Computed values

Crystal & Symmetry & Method & Longitudinal speed of sound in a polycrystal [km/s] & Transverse speed of sound in a polycrystal [km/s] & Elastic Debye temperature [K] \\
\hline
Pd12 W1 & Im$\bar{3}$, no. 204 & EAM (force field) & 4.492 & 1.876 & 251.3 \\
Hf1 Ta1 W2 & Fm$\bar{3}$m, no. 225 & PET-MAD-S 1.6 (machine-learned potential) & 3.809 & 1.706 & 220.5 \\
Hf1 Ir1 Mn1 Sn1 & F$\bar{4}$3m, no. 216 & BLYP & 4.672 & 2.490 & 321.0 \\
Hg3 Te4 Zn1 & P$\bar{4}$3m, no. 215 & PBEsol & 2.950 & 1.449 & 151.5 \\